{"formula": "Ga3Al3In2Te4S4", "sg": "Cm", "xc": "r2SCAN+D3(BJ)", "alloy formation enthalpy from the P3m1 parent compounds InGa3Te2S2 and InAl3Te2S2 [meV/atom]": -13.63}
{"formula": "GaAl5In2Te4S4", "sg": "Cm", "xc": "HSE06+D3", "alloy formation enthalpy from the P3m1 parent compounds InGa3Te2S2 and InAl3Te2S2 [meV/atom]": 3.181}
{"formula": "In2AlGa5Te4S4", "sg": "Cm", "xc": "r2SCAN+D3(BJ)", "alloy formation enthalpy from the P3m1 parent compounds InGa3Te2S2 and InAl3Te2S2 [meV/atom]": -14.20}